Simulation summary

According to HSE06 on r2SCAN geometries, an O atom (of a hydroxyl; neighbours Ga at 1.94 Å (which has 5 O), In at 2.22 Å (6 O), In at 2.53 Å (6 O); H at 0.999 Å; 1.0 Å from the defect) at interstitial H (charge -1; as a hydroxyl; nearest metals In at 2.5 Å, Ga at 2.6 Å, In at 2.8 Å, In at 2.8 Å and Zn at 2.9 Å) in low-density a-InGaZnO4 (ρ = 5.53 g/cm³) (remark: such values missed their lab check; a learned potential made the glass; it may ionize in a larger cell; metals trap two of the electrons, and in HSE06 such forms are almost never as stable as charge +1) has a ¹⁷O quadrupolar coupling constant C_Q of -4.82 MHz and a quadrupole asymmetry parameter η of 0.52.